scalar-relativistic Hartree-Fock gives the Ti + Pb system (two neutral atoms in free space) (state: lowest found, energy reference: free atoms) (remark: not checked against measurements) an interaction energy (0.7 Å apart) of 777.4 eV, an interaction energy (0.8 Å apart) of 470.5 eV and an interaction energy (0.9 Å apart) of 298.8 eV. scalar-relativistic r2SCAN gives the Mg + Sc system (two neutral atoms in free space) (state: lowest found, energy reference: free atoms) (remark: not checked against measurements) an interaction energy (2.8 Å apart) of -0.254 eV. scalar-relativistic CCSD(T) gives the Xe + Ir system (two neutral atoms in free space) (state: lowest found, energy reference: free atoms) (remark: not checked against measurements; lacks spin-orbit coupling, which matters here) an interaction energy (1.2 Å apart) of 141.5 eV, an interaction energy (1.3 Å apart) of 91.92 eV, an interaction energy (1.4 Å apart) of 59.51 eV, an interaction energy (1.5 Å apart) of 38.55 eV, an interaction energy (1.6 Å apart) of 24.91 eV and an interaction energy (1.8 Å apart) of 10.19 eV. scalar-relativistic ωB97M-V predicts that the F + Y system (two neutral atoms in free space) (state: lowest found, energy reference: free atoms) (remark: not checked against measurements) has an interaction energy (1 Å apart) of 47.70 eV, an interaction energy (1.1 Å apart) of 27.53 eV, an interaction energy (1.2 Å apart) of 14.82 eV, an interaction energy (1.3 Å apart) of 6.482 eV, an interaction energy (1.4 Å apart) of 0.969 eV and an interaction energy (1.5 Å apart) of -2.603 eV. scalar-relativistic Hartree-Fock predicts that the Zr + Pb system (two neutral atoms in free space) (state: lowest found, energy reference: free atoms) (remark: not checked against measurements) has an interaction energy (0.8 Å apart) of 747.8 eV, an interaction energy (0.9 Å apart) of 461.3 eV and an interaction energy (1 Å apart) of 294.1 eV. scalar-relativistic ωB97M-V predicts that an isolated pair of neutral Ti and Nb atoms (lowest electronic state found, relative to the separate atoms) (remark: not checked against measurements) has an interaction energy (1.2 Å apart) of 38.88 eV, an interaction energy (1.3 Å apart) of 22.16 eV, an interaction energy (1.4 Å apart) of 11.71 eV, an interaction energy (1.5 Å apart) of 5.435 eV, an interaction energy (1.6 Å apart) of 1.764 eV and an interaction energy (1.8 Å apart) of -1.221 eV. scalar-relativistic r2SCAN gives an isolated neutral Si–Si atom pair (state: lowest found, energy reference: free atoms) (remark: not checked against measurements) an interaction energy (0.9 Å apart) of 75.81 eV, an interaction energy (1 Å apart) of 51.08 eV, an interaction energy (1.1 Å apart) of 34.69 eV, an interaction energy (1.2 Å apart) of 23.18 eV, an interaction energy (1.3 Å apart) of 14.84 eV and an interaction energy (1.4 Å apart) of 8.808 eV. scalar-relativistic Hartree-Fock gives the Mo + Os system (two neutral atoms in free space) (state: lowest found, energy reference: free atoms) (remark: not checked against measurements) an interaction energy (0.8 Å apart) of 651.9 eV, an interaction energy (0.9 Å apart) of 385.8 eV and an interaction energy (1 Å apart) of 231.0 eV.